Simulation summary

1. NiGaTe2 (nickel gallium telluride) (space group #122): r²SCAN+rVV10 average volume of nickel atoms by Bader partitioning 16.2 Å³, average volume of gallium atoms by Bader partitioning 18.7 Å³, average volume of tellurium atoms by Bader partitioning 33.9 Å³
2. Lu2Mo3O12 (lutetium molybdenum oxide) (space group #15): r²SCAN average volume of lutetium atoms by Bader partitioning 11.6 Å³, average volume of molybdenum atoms by Bader partitioning 9.5 Å³, average volume of oxygen atoms by Bader partitioning 13.8 Å³
3. Mo-Rh-Zn compound MoRh2Zn2 (space group #65): r²SCAN average volume of molybdenum atoms by Bader partitioning 13.1 Å³, average volume of rhodium atoms by Bader partitioning 15.9 Å³, average volume of zinc atoms by Bader partitioning 13.9 Å³
4. Ca-Pt-Zn compound Ca8PtZn2 (space group #12): r²SCAN average volume of calcium atoms by Bader partitioning 19.5 Å³, average volume of platinum atoms by Bader partitioning 63.6 Å³, average volume of zinc atoms by Bader partitioning 58.9 Å³